- clean TiN(100), surface Ti atom (bonded to 5 N, and to Si of the adsorbate; 0.1 Å below the adsorbate-free surface's top heavy atom) beside reacted Si(nPr)Cl3 (split into C3H7Cl2Si (on Ti) and Cl (on Ti)), at a coverage of 0.86/nm²: PBEsol ΔSCF on r2SCAN+rVV10 geometries (remark: its lab check passed, but had no case like this; its calibration, in a metal, may not carry over; other products may be lower) Fermi-referenced Ti 2p3/2 XPS binding energy calibrated to a single measured peak 454.69 eV